Calculated properties

When the band of the symmetric C-H stretch of CH3 bonded to C (one mode per cell) at the reacting site after the step O-MoCl4* + BEt3 → O-MoEtCl3* + BEt2Cl (earlier: MoCl5 binds at O-H and loses Cl as HCl) on (101) surface of α-cristobalite SiO2 with 4.9 Q³ silanols/nm² (1.6 nm² supercell) is calculated with rev-vdW-DF2 (remark: such values missed their lab check in r2SCAN+rVV10; the product may have lower forms), the harmonic frequency ω is 2914 cm-1.